Calculated properties

PBEsol (partly with r²SCAN force constants) + T-matrix and Boltzmann transport gives Pd on C's site in 4H-SiC (P63mc) (4H polytype, hexagonal (h) C site, neutral, 1e20 defects/cm³, averaged over directions) (remark: the same calculation in r2SCAN missed its lab check; from a small supercell, whose images affect the defect strongly) a phonon thermal conductivity at 300 K with the defect's mass mismatch but unchanged force constants of 157 W/m·K and a κL (300 K, defect IFC perturbation only) of 183 W/m·K.